Simulation summary

According to r²SCAN, a-In-Zn-O (In:Zn = 5:1) containing an F_i defect (at a site where it rests at charge -1 as a fluoride ion, with F bonded to In at 2.14 Å, In at 2.21 Å, Fermi level at the conduction band minimum, against ½F2) (remark: a learned potential made the glass; not checked against measurements; one site in one model) has a formation energy (charge -1) of -2.91 eV.
At the r2SCAN+rVV10 level, an isolated slab of 10 cation layers cut parallel to the (010) plane of β-Ga2O3 (space group C2/m) (indexed on a 12.2 × 3.0 × 5.8 Å cell, with 3 HCl taken up on each face per 69 Å² cell) (remark: not checked against measurements; sensitive to the arrangement of H) shows an effective coordination number in cation layer 1 (counted from the face with the higher vacuum level) of 4.1, an effective coordination number in cation layer 2 (counted from the face with the higher vacuum level) of 4.7, an effective coordination number in cation layer 3 (counted from the face with the higher vacuum level) of 4.9, an effective coordination number in cation layer 4 (counted from the face with the higher vacuum level) of 4.9, an effective coordination number in cation layer 5 (counted from the face with the higher vacuum level) of 4.9 and an effective coordination number in cation layer 6 (counted from the face with the higher vacuum level) of 4.9.